Simulation summary

Task: estimate the all-electron r2SCAN ΔSCF on r2SCAN+rVV10 geometries result for a C atom (bonded to O) of gaseous carbon monoxide (CO) (isolated molecule).
Answer: C 1s BE shift from C with 4 bonded H neighbors in CH$_4$ vapor 5.52 eV

Q: What does PBEsol ΔSCF on r2SCAN+rVV10 geometries give for a C atom (in C12H33N4Zr; bonded to 3 H and N; one of 4 alike) of reacted Zr(NEtMe)4 (turned into C12H33N4Zr (with H from the slab, on O)) on amorphous Al$_2$O$_3$ surface at a coverage of 7.2 OH per nm² (coverage 0.45 per nm²) (remark: not checked against measurements; one small patch, and a learned potential made the glass; the surface is metastable, as it has a lower form; other products may be lower)?
A: The carbon 1s core-level binding-energy shift relative to gas-phase TEMAZ C bonded to 3 H and N, averaged over 4 atoms is 0.03 eV.

Q: What does r2SCAN ΔSCF on r2SCAN+rVV10 geometries give for a C atom (bonded to 3 F and C; one of 2 alike) of intact adsorbed hexafluoroacetylacetone (enol) on clean Al(111) (coverage 0.91 per nm²) (remark: not checked against measurements)?
A: The core-level C 1s binding-energy shift (relative to C bonded to 3 F and C in gaseous Hhfac, a mean over 2 such atoms, after adding the adsorbate-free surface's work function) is -2.75 eV, the initial-state part of the C 1s shift (relative to C bonded to 3 F and C in gaseous Hhfac, a mean over 2 such atoms, after adding the adsorbate-free surface's work function) is -0.82 eV and the final-state (screening) part of the C 1s shift (relative to C bonded to 3 F and C in gaseous Hhfac, a mean over 2 such atoms, after adding the adsorbate-free surface's work function) is -1.93 eV.

Task: estimate the HSE06 ΔSCF on r2SCAN+rVV10 geometries result for a C atom (in C6H15O3Si; bonded to 3 H and C; one of 3 alike) of reacted Si(OEt)4 (split into C6H15O3Si (on Hf and O) and C2H5O (on Hf)) on (001) facet of monoclinic-phase HfO$_2$, fluorinated to 7.6 bridging F per nm² (coverage 0.95 per nm²) (remark: not checked against measurements; one of several forms of this termination; the surface is metastable, as it has a lower form; other products may be lower).
Answer: core-level C 1s binding-energy shift relative to C bonded to 3 H and C in gaseous Si(OEt)4 0.38 eV

Task: estimate the r2SCAN ΔSCF on r2SCAN+rVV10 geometries result for a C atom (bonded to O and Mo, and to O of the surface) of intact adsorbed Mo(CO)6 on pristine MgO(100) (coverage 0.71 per nm²) (remark: not checked against measurements; a bond of the surface opens; less sure, as electrons probably drifted into a level that the hole pulls down).
Answer: C 1s binding energy shift referenced to the C bonded to O and Mo in gas-phase hexacarbonylmolybdenum -1.97 eV and final-state (screening) part of the C 1s shift (relative to C bonded to O and Mo in gaseous hexacarbonylmolybdenum) -1.11 eV

Task: estimate the r2SCAN ΔSCF on r2SCAN+rVV10 geometries result for a C atom (in C5H7O2; bonded to 3 H and C; one of 2 alike) of reacted acetylacetone (enol) (split into C5H7O2 (on Mo) and H (on Mo)) on Mo(110)-(2×1) with 0.5 ML of O in threefold hollow sites (coverage 0.89 per nm²) (remark: not checked against measurements; other products may be lower).
Answer: core-level C 1s binding-energy shift (relative to C bonded to 3 H and C in gaseous Hacac, a mean over 2 such atoms, after adding the adsorbate-free surface's work function) -0.73 eV, initial-state part of the C 1s shift (relative to C bonded to 3 H and C in gaseous Hacac, a mean over 2 such atoms, after adding the adsorbate-free surface's work function) 1.38 eV and final-state (screening) part of the C 1s shift (relative to C bonded to 3 H and C in gaseous Hacac, a mean over 2 such atoms, after adding the adsorbate-free surface's work function) -2.11 eV

Q: What does r2SCAN ΔSCF on r2SCAN+rVV10 geometries give for a C atom (bonded to 3 H and Al; C-Al 1.95 Å) of intact adsorbed AlMe2Cl on α-quartz SiO$_2$(10$\bar{1}$0) with 7.6 vicinal OH/nm² (coverage 0.76 per nm²) (remark: not checked against measurements)?
A: The ΔBE(C 1s) vs. C bonded to 3 H and Al in AlMe2Cl(g) is -1.30 eV, the initial-state contribution to the C 1s core-level shift relative to C bonded to 3 H and Al in gaseous AlMe2Cl is -0.65 eV and the final-state relaxation contribution to the C 1s BE shift with respect to the C atom bonded to 3 H and Al in the gas-phase dimethylaluminum chloride molecule is -0.65 eV.

Task: estimate the HSE06 ΔSCF on r2SCAN+rVV10 geometries result for a C atom (in C3H12HfN3; bonded to 3 H and N) of the adsorbed product of the step N-Hf(NH2)(NEtMe)2* + NH3 → N-Hf(NH2)2(NEtMe)* + HNEtMe (earlier: Hf(NEtMe)4 binds at N-H and loses NEtMe as HNEtMe, then NH3 replaces the grafted group's NEtMe with NH2, releasing HNEtMe) on β-Si$_3$N$_4$(0001) surface with 6.0 NH$_2$ and 6.0 NH groups per nm² (coverage 0.67 per nm²) (remark: not checked against measurements; the product may have lower forms).
Answer: core-level C 1s binding-energy shift relative to C bonded to 3 H and N in gaseous Hf(NEtMe)4, a mean over 4 such atoms -1.34 eV